dysprosium-doped tetragonal ZrO₂ (space group P42/nmc) with Dy on 12.5% of its cation sites and compensating vacancies on 3.12% of its O sites, fully relaxed Zr₂₈Dy₄O₆₂ supercell, one special quasi-random structure | r²SCAN (remark: not checked against measurements) | one third of the trace of the optical dielectric tensor: 4.94
(Ga, V) co-doped monoclinic ZrO₂ (P21/c) with 6.25% Ga and 6.25% V on the cation sites, fully relaxed Zr₂₈Ga₂V₂O₆₄ supercell, one special quasi-random structure | r2SCAN+rVV10 (remark: not checked against measurements) | one third of the trace of the optical dielectric tensor: 5.02
monoclinic Hf₀.₅Zr₀.₅O₂, space group P21/c, with Sn substituted on 18.8% of the cation sublattice, fully relaxed Hf₁₃Zr₁₃Sn₆O₆₄ supercell, one special quasi-random structure | HSE (remark: not checked against measurements) | one third of the trace of the optical dielectric tensor: 4.34
monoclinic HfO₂, space group P21/c, with Ti substituted on 9.38% of the cation sublattice, fully relaxed Hf₂₉Ti₃O₆₄ supercell, one special quasi-random structure | GGA-PBEsol (remark: not checked against measurements) | one third of the trace of the optical dielectric tensor: 5.16
lanthanum-doped tetragonal HfO₂ (space group P42/nmc) with La on 6.25% of its cation sites and compensating vacancies on 1.56% of its O sites, fully relaxed Hf₃₀La₂O₆₃ supercell, one special quasi-random structure | HSE (remark: not checked against measurements; the tetragonal cell is distorted, and is tetragonal only on average) | one third of the trace of the optical dielectric tensor: 4.41
cadmium-doped tetragonal HfO₂ (space group P42/nmc) with Cd on 6.25% of its cation sites and compensating vacancies on 3.12% of its O sites, fully relaxed Hf₃₀Cd₂O₆₂ supercell, one special quasi-random structure | r²SCAN (remark: not checked against measurements; the tetragonal cell is distorted, and is tetragonal only on average) | one third of the trace of the optical dielectric tensor: 4.67
(In, Nb) co-doped monoclinic HfO₂ (P21/c) with 3.12% In and 3.12% Nb on the cation sites, fully relaxed Hf₃₀InNbO₆₄ supercell, one special quasi-random structure | r2SCAN+rVV10 (remark: not checked against measurements) | one third of the trace of the optical dielectric tensor: 4.64
polar orthorhombic (Pca21) ZrO2 with Sc on 12.5% of the cation sites and F on 6.25% of the anion sites, stress-free, one quasi-random Zr28Sc4O60F4 cell | r²SCAN (remark: not checked against measurements) | one third of the trace of the optical dielectric tensor: 4.84
(Mg, Ta)-codoped t-HfO₂ (P42/nmc) with dopants on 6.25% and 12.5% of cation sites, respectively, fully relaxed Hf₂₆Ta₄Mg₂O₆₄ supercell, one special quasi-random structure | LDA (remark: not checked against measurements; the tetragonal cell is distorted, and is tetragonal only on average) | one third of the trace of the optical dielectric tensor: 5.23
HfO₂ with the monoclinic P21/c structure, Zn acceptors on 9.38% of the cation sublattice, O-site vacancies (4.69%) providing charge compensation, fully relaxed Hf₂₉Zn₃O₆₁ supercell, one special quasi-random structure | LDA (remark: not checked against measurements) | one third of the trace of the optical dielectric tensor: 4.86
t-Hf₀.₅Zr₀.₅O₂ (space group P42/nmc) with 12.5% Nb on the cation sublattice and 3.12% compensating cation vacancies per cation site, fully relaxed Zr₁₄Hf₁₃Nb₄O₆₄ supercell, one special quasi-random structure | HSE (remark: not checked against measurements; the tetragonal cell is distorted, and is tetragonal only on average) | one third of the trace of the optical dielectric tensor: 4.67
monoclinic (P21/c) ZrO2 with Si on 6.25% of the cation sites, with the dopants filling adjacent cation planes in turn, normal to the polar phase's b axis, stress-free, Zr30Si2O64 cell | GGA-PBEsol (remark: not checked against measurements) | one third of the trace of the optical dielectric tensor: 5.19
Hf₀.₅Zr₀.₅O₂ with the monoclinic P21/c structure, Co acceptors on 6.25% of the cation sublattice, O-site vacancies (3.12%) providing charge compensation, fully relaxed Hf₁₅Zr₁₅Co₂O₆₂ supercell, one special quasi-random structure | HSE (remark: not checked against measurements) | one third of the trace of the optical dielectric tensor: 4.32
monoclinic (P21/c) Hf₀.₅Zr₀.₅O₂ with La on 3.12% and Al on 3.12% of cation sites and compensating vacancies on 1.56% of O sites, fully relaxed Hf₁₅Zr₁₅LaAlO₆₃ supercell, one special quasi-random structure | r²SCAN (remark: not checked against measurements) | one third of the trace of the optical dielectric tensor: 4.65
cerium-doped tetragonal-phase Hf₀.₂₅Zr₀.₇₅O₂ (P42/nmc), doping level 6.25% of cation sites, fully relaxed Zr₂₃Hf₇Ce₂O₆₄ supercell, one special quasi-random structure | GGA-PBEsol (remark: not checked against measurements) | one third of the trace of the optical dielectric tensor: 5.66
tetragonal (P42/nmc) Hf0.5Zr0.5O2 with Sc on 6.25% of the cation sites and compensating vacancies on 1.56% of the O sites, clamped to the polar phase's (111) plane at -3% biaxial strain, in its own lowest orientation, one quasi-random Hf15Zr15Sc2O63 cell | LDA (remark: not checked against measurements; the tetragonal cell is distorted, and is tetragonal only on average) | one third of the trace of the optical dielectric tensor: 5.15
monoclinic (P21/c) HfO₂ with Gd on 12.5% and Si on 6.25% of cation sites and compensating vacancies on 3.12% of O sites, fully relaxed Hf₂₆Gd₄Si₂O₆₂ supercell, one special quasi-random structure | r2SCAN+rVV10 (remark: not checked against measurements) | one third of the trace of the optical dielectric tensor: 4.34
(Si, Sn)-codoped t-HfO₂ (P42/nmc) with dopants on 3.12% and 3.12% of cation sites, respectively, fully relaxed Hf₃₀SiSnO₆₄ supercell, one special quasi-random structure | r2SCAN+rVV10 (remark: not checked against measurements; the tetragonal cell is distorted, and is tetragonal only on average) | one third of the trace of the optical dielectric tensor: 4.67
(Gd, Nb) co-doped monoclinic ZrO₂ (P21/c) with 12.5% Gd and 12.5% Nb on the cation sites, fully relaxed Zr₂₄Gd₄Nb₄O₆₄ supercell, one special quasi-random structure | LDA (remark: not checked against measurements) | one third of the trace of the optical dielectric tensor: 5.45
monoclinic ZrO₂ (space group P21/c) with 12.5% Ce on the cation sublattice, the dopants stacked plane by plane in adjacent cation planes perpendicular to the c axis of the polar phase, Zr₂₈Ce₄O₆₄ supercell, zero stress | r2SCAN+rVV10 (remark: not checked against measurements) | one third of the trace of the optical dielectric tensor: 5.12
monoclinic (P21/c) ZrO2 with Gd on 6.25% of the cation sites and F on 3.12% of the anion sites, stress-free, one quasi-random Zr30Gd2O62F2 cell | LDA (remark: not checked against measurements) | one third of the trace of the optical dielectric tensor: 5.17
zinc-doped tetragonal Hf₀.₅Zr₀.₅O₂ (space group P42/nmc) with Zn on 3.12% of its cation sites and compensating vacancies on 1.56% of its O sites, 0% biaxial strain relative to the polar phase's (001) plane, lowest-energy orientation for this phase, one Zr₁₆Hf₁₅ZnO₆₃ SQS cell | LDA (remark: not checked against measurements) | one third of the trace of the optical dielectric tensor: 5.32
monoclinic ZrO₂, space group P21/c, with Te substituted on 3.12% of the cation sublattice, fully relaxed Zr₃₁TeO₆₄ supercell, one special quasi-random structure | r2SCAN+rVV10 (remark: not checked against measurements) | one third of the trace of the optical dielectric tensor: 4.95
monoclinic (P21/c) HfO₂ with Al on 12.5% and Ce on 6.25% of cation sites and compensating vacancies on 3.12% of O sites, fully relaxed Hf₂₆Al₄Ce₂O₆₂ supercell, one special quasi-random structure | GGA-PBEsol (remark: not checked against measurements) | one third of the trace of the optical dielectric tensor: 4.95